Computed values

DFT-PBEsol gives tetragonal (P42/nmc) ZrO2 with Y on 3.12% of the cation sites and F on 1.56% of the anion sites (stress-free, one quasi-random Zr31YO63F cell) (remark: the same calculation in r2SCAN+rVV10 missed its lab check) an energy relative to the polar o-phase (Pca2_1) of 27.2 meV per formula unit.
HSE06 on r²SCAN+rVV10 geometries predicts that P21/c Hf0.5Zr0.5O2 co-doped with 6.25% Ga and 6.25% Sc on the cation sublattice, charge-compensated by vacancies on 3.12% of O sites (stress-free, one quasi-random Hf14Zr14Ga2Sc2O62 cell) (remark: not checked against measurements; a more distorted form of the stress-free polar phase is lower) has an energy relative to the polar o-phase (Pca2_1) of -57.9 meV per formula unit.
DFT-PBEsol gives La,Ge-codoped t-ZrO2 (P42/nmc) with 12.5% La and 6.25% Ge on the cation sublattice and 3.12% of O sites vacant for charge compensation (stress-free, one quasi-random Zr26La4Ge2O62 cell) (remark: the same calculation in r2SCAN+rVV10 missed its lab check; the polar phase is strongly distorted; a more distorted form of the stress-free polar phase is lower; the tetragonal cell is distorted, and is tetragonal only on average) an energy relative to the polar o-phase (Pca2_1) of -57.2 meV per formula unit.
DFT-r2SCAN predicts that P21/c HfO2 co-doped with 6.25% Gd and 3.12% Ce on the cation sublattice, charge-compensated by vacancies on 1.56% of O sites (stress-free, one quasi-random Hf29Gd2CeO63 cell) (remark: not checked against measurements) has an energy relative to the polar o-phase (Pca2_1) of -36.5 meV per formula unit.
HSE06 on r²SCAN+rVV10 geometries predicts that Ga/Nb co-doped orthorhombic Pbcn HfO2 with 12.5% Ga and 12.5% Nb on the cation sites (stress-free, one quasi-random Hf24Ga4Nb4O64 cell) (remark: not checked against measurements) has an energy relative to the polar o-phase (Pca2_1) of -52.4 meV per formula unit.
DFT-r2SCAN predicts that antipolar orthorhombic (Pbca) ZrO2 with Mn on 6.25% of the cation sites and compensating vacancies on 3.12% of the O sites (stress-free, one quasi-random Zr30Mn2O62 cell) (remark: not checked against measurements) has an energy relative to the polar o-phase (Pca2_1) of -7.8 meV per formula unit.
DFT (LDA) predicts that tetragonal (P42/nmc) Hf0.5Zr0.5O2 with Gd on 6.25% of the cation sites and F on 3.12% of the anion sites (stress-free, one quasi-random Hf15Zr15Gd2O62F2 cell) (remark: the same calculation in r2SCAN+rVV10 missed its lab check) has an energy relative to the polar o-phase (Pca2_1) of 30.7 meV per formula unit.
r²SCAN+rVV10 predicts that bismuth-doped ZrO2, monoclinic P21/c polymorph, 12.5% cation-site substitution, 3.12% of O sites vacant as compensation (stress-free, one quasi-random Zr28Bi4O62 cell) (remark: not checked against measurements; the monoclinic phase is strongly distorted) has an energy relative to the polar o-phase (Pca2_1) of -4.3 meV per formula unit.
DFT-r2SCAN predicts that non-polar orthorhombic (Pbcn) HfO2 with Al on 12.5% of the cation sites and compensating vacancies on 3.12% of the O sites, with the dopants filling adjacent cation planes in turn, normal to the polar phase's b axis (stress-free, Hf28Al4O62 cell) (remark: not checked against measurements) has an energy relative to the polar o-phase (Pca2_1) of 26.4 meV per formula unit.
HSE06 on r²SCAN+rVV10 geometries gives In,Ta co-doped antipolar orthorhombic Pbca Hf0.5Zr0.5O2 with 12.5% In and 12.5% Ta on the cation sites (stress-free, one quasi-random Hf12Zr12In4Ta4O64 cell) (remark: not checked against measurements) an energy relative to the polar o-phase (Pca2_1) of -7.4 meV per formula unit.
DFT-PBEsol predicts that monoclinic Hf0.5Zr0.5O2, space group P21/c, with Ce substituted on 6.25% of the cation sublattice (stress-free, one quasi-random Hf15Zr15Ce2O64 cell) (remark: not checked against measurements) has an energy relative to the polar o-phase (Pca2_1) of -42.2 meV per formula unit.
HSE06 on r²SCAN+rVV10 geometries predicts that the monoclinic polymorph of HfO2 (P21/c) with 12.5% overall cation-site Si occupancy built up by filling adjacent cation layers in turn parallel to the bc plane of the polar phase (stress-free, Hf28Si4O64 cell) (remark: not checked against measurements) has an energy relative to the polar o-phase (Pca2_1) of -47.6 meV per formula unit.